Formula  System  Functional  Remark  Result
InP (F-43m) with Be on 6.25% of the In sites (1.2×10²¹ cm⁻³)  periodic array of neutral dopants, at the undoped r2SCAN+rVV10 lattice, site symmetry -43m  r2SCAN meta-GGA  not checked against measurements  average bond length around Be 2.267 angstrom; displacement of the Be atom from its ideal lattice site 0.00 angstrom; mean nearest-neighbour distance at the substitution site in the pristine host 2.549 angstrom
InGaZnO4:Be (R3m, 25% substitution on the Zn site, [Be] = 3.1×10²¹ cm⁻³)  crystal with Ga and Zn in separate layers, periodic array of neutral dopants, at the undoped r2SCAN lattice, site symmetry 3m  r2SCAN meta-GGA  not checked against measurements  average bond length around Be 1.758 angstrom; length of the shortest bond to beryllium 1.691 angstrom; maximum Be–ligand bond length 1.780 angstrom; displacement of the Be atom from its ideal lattice site 0.07 angstrom; mean nearest-neighbour distance at the substitution site in the pristine host 1.987 angstrom